First-principles data

Zn2Co3O8 in C2/m; DFT (r2SCAN); atomic volume 9.7 A^3/atom
chalcopyrite InAgSe₂ (110) surface; HSE06, as a correction to r2SCAN+rVV10; ionization energy of the lowest-energy surface (HSE06) 5.93 eV; depth of the HSE06 conduction band minimum below the vacuum level 4.93 eV
defect chalcopyrite Ga₂CdTe₄ in I4̄, #82; DD-r2SCANH with spin-orbit coupling; energy by which the lowest direct gap exceeds the band gap with the DD-r2SCANH functional 0.00 eV
monoclinic Sn₂Mg₂AsP₃ in C2, #5; DFT (r2SCAN); E_f -0.41 eV per atom
Mg2RhGe2 in C2/m, (20-1) surface; DFT (r2SCAN); work function Φ 3.62 eV
orthorhombic Zr₃S (130) surface in Cmcm, #63; r2SCAN+rVV10; surface energy σ 1.83 J/m^2
Ca2ZnGe2O7 in P-421m; DFT (r2SCAN); ion-clamped dielectric constant 3.13; frequency of the lowest-lying optic mode at the zone centre -71 1/cm; wavenumber of the highest vibrational mode at the Brillouin zone center with TO–LO splitting 868 1/cm
tetragonal GaLi₂BS₄ in I4̄, #82; DFT (r2SCAN); E_f -1.04 eV per atom
orthorhombic AlYO₃ in Pnma, #62; hybrid DFT (HSE06); calculated smallest direct gap 7.36 eV
La2AlGe2 in C2/c; r2SCAN+rVV10; max. atomic moment 0.12 μ_B; μ0M 0.06 T; spin polarization ratio at the Fermi energy (absolute value) 9 %; energy gain of the FM state over the most stable alternative spin configuration 7 meV per magnetic atom
brownmillerite GaMnSr₂O₅, neutral oxygen vacancy defect, O-rich; DFT (r2SCAN); defect formation energy 4.04 eV
Cs8Hg7RhH8F48 in Cm; DFT (r2SCAN); atomic volume 16.4 A^3/atom
orthorhombic Bi₂La₄S₉ in Pnma, #62; r2SCAN+rVV10; D_calc 5.67 g/cc; energy above the lowest-energy combination of other phases 13 meV per atom; crystal binding energy relative to isolated atoms 5.15 eV per atom
monoclinic WBi₂₄Sb₇Te₄₈ in Cm, #8; r2SCAN+rVV10; atomic volume 35.5 A^3/atom
trigonal Ti₅Na₄O₁₂ in P3̄, #147; DFT (r2SCAN); E_f -2.98 eV per atom
SrLaScO4 in Cmc21; hybrid DFT (HSE06); calculated smallest direct gap 5.42 eV; D_calc 5.42 g/cc; energy above the lowest-energy combination of other phases 34 meV per atom
Na3Mg2SbS6 in C2/m; hybrid DFT (HSE06); E_f -1.11 eV per atom
UFe2Al10 in Cmcm; DFT (r2SCAN) (remark: the magnetic order is undecided); magnetization M 0.00 μB/atom
B2 TiCo in Pm-3m, (221) surface; DFT (r2SCAN); surface energy σ 2.63 J/m^2
tetragonal TiGeSb in P4/nmm, #129; r2SCAN+rVV10; D_calc 7.20 g/cc; energy above the lowest-energy combination of other phases -23 meV per atom; crystal binding energy relative to isolated atoms 4.41 eV per atom; density of states at the Fermi energy 0.40 per eV per atom
orthorhombic Zn₂Au₁₀Ca in Fmmm, #69; DFT (r2SCAN); magnetization M 0.00 μB/atom
c-BN, substitutional zinc on the boron site; the study of a defect (r2SCAN, against HSE06's band edges); defect formation energy at mid-gap under the most favorable growth conditions 4.62 eV
rhombohedral Fe₄MnVSi₂ in R3̄m, #166; DFT (r2SCAN); D_calc 7.40 g/cc; energy above the lowest-energy combination of other phases 41 meV per atom; crystal binding energy relative to isolated atoms 4.76 eV per atom; density of states at the Fermi energy 0.33 per eV per atom
Hf36ZrSi17C18 in P-6m2; DFT (r2SCAN); magnetization M 0.00 μB/atom